Simulation summary

| Crystal | Symmetry | System | Theory | Result |
|---|---|---|---|---|
| FeCo2Ni | C2/m | -1.5% axial strain in the [010] direction | PBE | DOS within ~0.2 eV of E_F 1.035 states/eV per atom; ⟨v_F⟩ 2.734 10⁵ m/s; spin polarization near E_F -69.63 %; maximum spin magnetic moment on a single atom 2.602 μB; E(ε) − E(0) 1.889 meV per atom; uniaxial stress (+ tensile, − compressive) -3.883 GPa |
| 1T-titanium diselenide | - | (0001) in-plane biaxial strain of -0.75% | r2SCAN | DOS within ~0.2 eV of E_F 0.251 states/eV per atom; ⟨v_F⟩ 4.123 10⁵ m/s |
| Ni2GeSi | Pmc21 | +2.4% equibiaxial strain in (001), other strain components zero | rev-vdW-DF2 | DOS within ~0.2 eV of E_F 0.335 states/eV per atom; E(ε) − E(0) 12.63 meV per atom; average of the two in-plane principal stresses (tension taken as positive) 6.602 GPa |
| PbPN3 | Amm2 | constrained to the MoPN3 lattice | PBEsol | DOS within ~0.2 eV of E_F 0.053 states/eV per atom |